We ran ωB97M(2)//PBE0-D3(BJ) on the gas-phase reaction Li(NEtMe) → LiH + MeN=CHMe (remark: not checked against measurements) and found that its heat of reaction at 298 K (ΔH, negative if exothermic) is 132.2 kJ mol⁻¹.
We ran PBE0-D3(BJ) on the gas-phase reaction AlEt3 + NH3 → AlEt2(NH2) + C2H6 (remark: not checked against measurements) and found that its heat of reaction at 298 K (ΔH, negative if exothermic) is -105.3 kJ mol⁻¹ and its ΔS(298 K, 1 bar) for the reaction is -5 J/(mol K).
We ran optB86b-vdW on a 180°-twisted ZrSe2 bilayer with AbC CbA stacking (anion positions in capital letters, lowest atomic plane first) (remark: not checked against measurements; sensitive to the choice of valence shells) and found that its total energy relative to the AbC AcB stacking is 69.27 meV per unit cell and its spacing of the atomic planes bounding the van der Waals gap is 3.566 Å.
We ran rev-vdW-DF2//r2SCAN+rVV10 on the reaction O(surface) + 2 HF(g) → 2 F(surface) + H2O(g) on restructured surface of fluorine-containing amorphous Al2O3 following exchange of 3.6 oxygen atoms per nm² for 2 F apiece (1.11 nm² surface cell) (remark: not checked against measurements; a rebuilt layer, which a real surface needn't reach; one patch of a glass that a learned potential made) and found that its cumulative average reaction energy up to this coverage, starting from zero is -1.40 eV and its interval-averaged reaction energy (coverage from 2.7/nm² to the current coverage) is -1.18 eV.
When one Hf atom on a defect-free, freestanding hexagonal SiO2 bilayer is calculated with rev-vdW-DF2 on r2SCAN+rVV10 geometries (remark: the same calculation in r2SCAN+rVV10 missed its lab check), the ΔE_TS for atom permeation, referenced to the gas-phase atom is 0.12 eV.
When a Zn atom (bonded to 4 O at 1.93 to 2.04 Å) in amorphous InGaZnO4 (cooled at 270 K/ps) (defect-free, quenched sample 1) is calculated with r2SCAN with semicore states (remark: such values missed their lab check; a learned potential made the glass), the ⁶⁷Zn quadrupolar coupling constant C_Q is -23.5 MHz.
When gaseous Si(OtBu)2⁺ (doublet, cation of: bis(tert-butoxo)silicon) is calculated with ωB97X-D3(BJ), the Si Hirshfeld charge is 0.69 e, the Hirshfeld charge on each tert-butoxo ligand is 0.15 e, the spin population (Hirshfeld) of the silicon atom is 0.67 and the Hirshfeld spin population on each tert-butoxo ligand is 0.17.
We ran r2SCAN on Ru substituting for Cu at the (101)[010] symmetric tilt grain boundary in θ-CuAl2 (4.34 solute atoms per nm²) (remark: a lower structure of the clean boundary exists) and found that its d_min(Ru-Al) is 2.43 Å, its d_min(Ru-Cu) is 2.57 Å, its Bader charge on the ruthenium solute is -4.19 e and its extra boundary-normal displacement of the grains compared with the clean boundary (positive = expansion) is 0.25 Å.
When dissociative electron capture by SiH2(NH2) in the gas phase giving SiH2 + NH2⁻ is calculated with B2GP-PLYP-D3(BJ)//ωB97X-D3(BJ) (remark: not checked against measurements), the E_th (thermochemical, 0 K) is 2.85 eV.
When the reaction Mo(CH2CHCHCH2)3(g) + 2 H2(g) → Mo(s) + CH2CHCHCH2(g) + 4 C2H4(g) is calculated with r2SCAN+rVV10//rev-vdW-DF2 (remark: this method missed its lab check, putting depositions too far uphill), the reaction energy without zero-point or thermal corrections is 0.34 eV, the Gibbs free energy of reaction at 200 °C and 1 bar partial pressure of each gas is -1.69 eV, the Gibbs free energy of reaction at 300 °C and 1 bar partial pressure of each gas is -2.14 eV and the Gibbs free energy of reaction at 400 °C and 1 bar partial pressure of each gas is -2.57 eV.
We ran r2SCAN+rVV10 on the P21/c monoclinic phase of Hf0.5Zr0.5O2 with Bi dopants at 12.5% of cation sites and charge-neutralizing O vacancies at 3.12% of sites (zero pressure, one Hf14Zr14Bi4O62 SQS) and found that its density ρ is 8.070 g/cc and its effective polar phonon frequency ω_eff is 315 cm^-1.
We ran r2SCAN+rVV10 on r2SCAN geometries on the recoil ejection of GeH2 from the surface of H-passivated Si0.5Ge0.5(100)-2×1 (one H on every dimer atom) after an uptake of 0.8 HCl/nm² (kick along the outward normal to the group GeH2 as a whole, which has 1 Ge-Si and 1 Ge-Ge bonds to the surface and whose Ge lies 1.76 Å below the highest atom, 1.22 nm² cell at 0 K) (remark: not checked against measurements) and found that its neutral GeH2 removal energy at frozen geometry is 4.55 eV.
When an O vacancy near the interface of monoclinic HfO2(001) on amorphous SiO2 (2.2 Å into the amorphous SiO2 from interface 1, total charge 0, reaction: among the atoms of Si-Si + a free H atom, a step that breaks Si-Si and Si-O and forms Si-H) is calculated with HSE06 (remark: one path at one site in one model; not checked against measurements), the energy of the initial state relative to the neutral site alone and a free H atom is 0.02 eV and the energy of the final state relative to the neutral site alone and a free H atom is -1.17 eV.
We ran PBEsol ΔSCF on r2SCAN+rVV10 geometries on a C atom (bonded to 2 H, O and C) of intact adsorbed EtOH on clean GaN(10-10) (surface concentration Γ = 1.01 nm⁻²) (remark: its lab check passed, but had no case like this; at best metastable, as a reacted form is lower) and found that its C 1s core-electron binding energy (CEBE) from the adsorbate-free substrate's vacuum level on a scale anchored to one measured line is 291.56 eV.
We ran r2SCAN+rVV10 on the reaction Ta-O + H2O → Ta-OH + H-O of one molecule with one Ta-O bond in Ta2O5 glass (site selected for a low-lying product state, Ta–O distance 1.92 Å, first shell of 6 O for the attacked Ta and 2 Ta for the leaving O, Ta–O–Ta = 143°) (remark: this method missed its lab check on reaction energies; a learned potential made the glass; other bonds change too; the search is unsure in glasses with a metal; the attacked bond doesn't fully break) and found that its overall reaction energy from the free gas molecule and guest-free glass to the product (negative if downhill) is -1.36 eV.
We ran rev-vdW-DF2 on CH2C(ads) → CH2(ads) + C(ads) on Ni(111) and found that its C–C separation in the transition state of the bond undergoing scission is 2.01 Å, its rigid-slab imaginary frequency at the first-order saddle point, given as a positive number is 409 cm^-1, its net Bader charge of the adsorbate at the transition state is -0.72 e and its ZPE correction to the forward barrier is -0.11 eV.
We ran B3LYP-D4/C-PCM on the transition state in the aqueous cleavage of the Sn-O bond of Sn(OH)3-OSn(OH)3 (a cluster model of SnO2) by water (1 further explicit water, in pure water, hydrolysis; at this point: Sn-O breaks) and found that its distance between the central Sn and the leaving O is 3.187 Å and its abs(ν_imag) is 78 cm^-1.
We ran ωB97M(2)//PBE0-D3(BJ) on the gas-phase reaction AuMe(C2Me2) → AuMe + butyne (C2Me2: 2-butyne, butyne: 2-butyne) (remark: this method missed its lab check) and found that its bond-breaking enthalpy at 298 K is 124.5 kJ mol⁻¹.
We ran r2SCAN+rVV10 on the reaction Si-N + H2O → Si-OH + H-N of one molecule with one Si-N bond in silicon-rich hydrogenated amorphous silicon nitride (SiN:H) with 13% H (modelled as Si52N56H16) (at one 1.73 Å bond picked as typical, with the attacked Si bonded to 1 H, 2 N and 1 Si, and the leaving N to 3 Si at angles of 108° and 127° to the bond, at the transition state) (remark: the glass is a bond-switching model; the attacked bond doesn't fully break) and found that its wavenumber of the imaginary mode with the remaining glass immobilised is 1092 cm^-1, its distance between the attacked Si and the leaving N is 2.02 Å, its Si···O separation of the attacked centre and the guest molecule's O is 1.78 Å, its distance between the attacking molecule's oxygen and the transferring hydrogen is 1.15 Å and its internuclear distance r from the migrating H to the leaving-group N is 1.39 Å.
We ran HSE06 on interstitial Ga in monoclinic Ga2O3 (charge +2, spin 1/2, about Cs symmetry, nucleus: Ga with 4 O at 1.82 to 2.13 Å and 1 Ga at 2.49 Å, part of the defect and with the most spin) (remark: this charge is never the stable one; the isotropic part lacks core polarization) and found that its ⁶⁹Ga isotropic hyperfine coupling is 2219 MHz and its ⁶⁹Ga anisotropic hyperfine parameter b (A∥ = a + 2b) is 72.7 MHz.
When the reaction Zr(py)* + pyridine(g) → Zr(py)2* (py = pyridine) at a top Zr atom (originally bonded to 6 F) on β-ZrF4(100) surface (1.54 nm² surface cell) is calculated with rev-vdW-DF2//r2SCAN+rVV10 (remark: not checked against measurements; a state may be metastable), the ligand uptake energy (negative = exothermic) is -0.87 eV.
When the gas-phase dissociation HfCl4(C2H4)⁺ (in loosely held pieces) → HfCl4⁺ + C2H4 is calculated with ωB97M-V//ωB97X-D3(BJ) (remark: not checked against measurements; DFT may falsely share the charge between the ion's pieces), the dissociation energy (T = 0 K) is 1.85 eV.
When a surface Cu atom (bonded to 9 Cu, and to N and 2 Si of the adsorbate; level with the adsorbate-free surface's top heavy atom) beside intact adsorbed trisilylamine on bare (111)-oriented copper surface (surface concentration Γ = 1.14 nm⁻²) is calculated with PBEsol ΔSCF on r2SCAN+rVV10 geometries (remark: its lab check passed, but had no case like this), the Cu 2p3/2 XPS peak position on a Fermi-referenced binding-energy scale calibrated with one measured line is 932.82 eV and the XPS chemical shift of Cu 2p3/2 from the substrate component is 0.01 eV.
We ran ωB97M-V//PBE0-D3(BJ) on the gas-phase reaction Al(C2H5)2(CH3) → Al(C2H5)(CH3) + C2H5 (remark: not checked against measurements) and found that its ΔH_rxn at 298 K is 329.7 kJ mol⁻¹.